Within DFT (r2SCAN), orthorhombic Zr6InBi in No. 38 is found to have a Zr-4d N(EF) per eV per Zr atom of 0.77, an In-5s N(EF) per eV per In atom of 0.018, an In-5p N(EF) per eV per In atom of 0.34, a Bi-6s N(EF) per eV per Bi atom of 0.015 and a Bi-6p N(EF) per eV per Bi atom of 0.086. orthorhombic V4P2N in No. 55 was studied in DFT (r2SCAN), where its V-3d N(EF) per eV per V atom equals 0.97, its P-3p N(EF) per eV per P atom equals 0.077 and its N-2p N(EF) per eV per N atom equals 0.080.